Computed values

* periclase (magnesia), Fe interstitial defect (Fe_{i}), at the chemical-potential limit giving the lowest formation energy, Δμ(Fe) = 0 eV (elemental reference): r2SCAN with HSE06 band edges (remark: a lower state may be missing; an unsure finite-size correction; not checked against measurements) formation energy (charge +3, Fermi level at VBM) 0.26 eV
* ferroelectric LN (R3c), Mg atom occupying a Li lattice site (Mg_{Li}), optimal growth conditions for doping, Mg at -2.48 eV and Li at -1.76 eV on a chemical-potential scale where the pure elements are 0: r2SCAN with HSE06 band edges (remark: not checked against measurements) formation energy (charge +1, Fermi level at VBM) -3.90 eV, defect formation enthalpy with the Fermi energy at midgap -1.39 eV
* zinc-blende GeSi (F-43m), Au atom occupying a Si lattice site (Au_{Si}), optimal growth conditions for doping, Au at -0.02 eV and Si at 0 eV on a chemical-potential scale where the pure elements are 0: r2SCAN with HSE06 band edges (remark: the defect may not keep this charge in a larger cell; not checked against measurements) formation energy (charge -2, Fermi level at VBM) 3.72 eV
* 3C-SiC (F-43m), interstitial B, in the growth that favours it most, with chemical potentials relative to the elements of -0.03 eV for B: r2SCAN with HSE06 band edges (remark: a lower state may be missing; an unsure finite-size correction; not checked against measurements) formation energy (charge +3, Fermi level at VBM) 1.11 eV, defect formation enthalpy with the Fermi energy at midgap 4.45 eV